{"formula": "AsN2U2", "sg": "P-3m1, #164", "xc": "r2SCAN meta-GGA", "density of electronic states g(E) within roughly 0.2 eV on either side of the Fermi level [states/eV per atom]": 0.593, "spin polarization near EF [%]": 99.99, "GH [GPa]": 80.30, "aggregate Young's modulus Y (VRH) [GPa]": 200.6, "second-order elastic constant C11 [GPa]": 231.6, "second-order elastic constant C12 [GPa]": 89.17}
{"formula": "Ruddlesden-Popper distrontium titanate", "case": "shear strain of +1.5% between the [110] and [001] directions", "xc": "r2SCAN meta-GGA", "elastic strain energy [meV atom⁻¹]": 0.700, "stress in shear [GPa]": 1.090}
{"formula": "MoN4Nb3", "sg": "P-6m2, #187", "xc": "rSCAN", "average volume per atom [A^3/atom]": 10.5}
{"formula": "AgZn2Zr", "sg": "Fm-3m, #225", "xc": "DFT (PBEsol)", "formation energy from the elements [eV per atom]": -0.20}
{"formula": "ZrNb", "sg": "Pmm2", "case": "on the lattice of TaNb", "xc": "HISS", "computed E_gap [eV]": 0.00}
{"formula": "Ge4NbRu5", "sg": "P4/mmm, #123", "case": "fixed NbRu5Si4 cell", "xc": "DFT (PBEsol)", "computed E_gap [eV]": 0.00}
{"formula": "orthorhombic osmium diboride", "xc": "DFT (PBEsol)", "formation energy from the elements [eV per atom]": -0.23}
{"formula": "FH4K5", "sg": "R-3m, #166", "xc": "WC", "strong-absorption onset (α = 10 μm⁻¹) [eV]": 3.596, "reflectance at 589 nm [%]": 7.209, "n(589 nm)": 1.734, "optical extinction coefficient at a wavelength of 589 nm": 0.000, "n(193 nm)": 1.195, "optical extinction coefficient at a wavelength of 193 nm": 0.583}
{"formula": "Pd3Te8", "sg": "R-3", "case": "+0.8% uniaxial strain along [0001]", "xc": "r2SCAN meta-GGA", "lattice parameter a [angstrom]": 9.471, "c-axis lattice parameter [angstrom]": 10.89, "density [g cm⁻³]": 7.889, "average nearest-neighbour interatomic distance [angstrom]": 2.690, "minimum distance from Te to its nearest neighbors [angstrom]": 2.674, "largest Te–ligand distance in the first coordination shell [angstrom]": 3.204}
{"formula": "FeGa5Os4", "sg": "P4/mmm, #123", "case": "(110) biaxial strain, ε = +0.8%", "xc": "PBEsol+DMFT", "largest persistent d-electron local moment in the paramagnet [μ_B]": 0.965, "maximum instantaneous local moment of a d shell [μ_B]": 1.946, "quasiparticle mass renormalization": 1.438}
{"formula": "PbPd7", "sg": "Fm-3m, #225", "xc": "GFN1-xTB (tight binding)", "GH [GPa]": 30.25, "aggregate Young's modulus Y (VRH) [GPa]": 84.70, "second-order elastic constant C11 [GPa]": 166.7, "second-order elastic constant C12 [GPa]": 129.0, "second-order elastic constant C44 [GPa]": 41.53, "Poisson's ratio νH in the Hill approximation": 0.400}
{"formula": "CoLu4O12Sc2", "sg": "P1, #1", "xc": "r2SCAN meta-GGA", "density [g cm⁻³]": 7.736, "average nearest-neighbour interatomic distance [angstrom]": 2.009, "lattice parameter a [angstrom]": 6.111, "b lattice parameter [angstrom]": 6.151, "c-axis lattice parameter [angstrom]": 6.172, "mean distance between the cobalt site and the 6 closest atoms [angstrom]": 1.880}
{"formula": "Pt3SSe3Te2", "sg": "Cm, #8", "case": "(001) biaxial strain, ε = +2%", "xc": "PET-OMat-S (machine-learned potential)", "average volume per atom [A^3/atom]": 23.2}
{"formula": "infinite-layer NiO2Sr", "xc": "HSE06 hybrid DFT", "maximum local spin moment [μ_B]": 0.002}
{"formula": "C3H12AlN", "sg": "R3m, #160", "case": "fixed C3H12GaN cell", "xc": "rVV10", "remark": "doubtful", "reciprocal of the direction-averaged inverse hole effective mass [m0]": 3.090}
{"formula": "Hg2MgTe4Zn", "sg": "P-4m2, #115", "case": "uniaxial strain ε = -0.5% along [001]", "xc": "r2SCAN+rVV10+SOC", "electron band mass [m0]": 0.06}